First-principles data

Crystal & Case & Method & Average Sb–host bond length in the topmost atomic layer [Å] & d$_{mean}$ of the Sb–host bonds, Sb in the 2nd atomic layer [Å] & d$_{mean}$ of the Sb–host bonds, Sb in the 3rd atomic layer [Å] & Mean Sb-host bond length, fourth atomic layer [Å] & Mean bond length ⟨d(Sb–host)⟩ for Sb at a site in the 6th atomic layer [Å] \\
\hline
clean InAs(110) surface & neutral Sb atom on As's site, 1.57 nm² surface cell & r2SCAN+rVV10 & 2.80 & 2.78 & 2.79 & 2.77 & 2.77 \\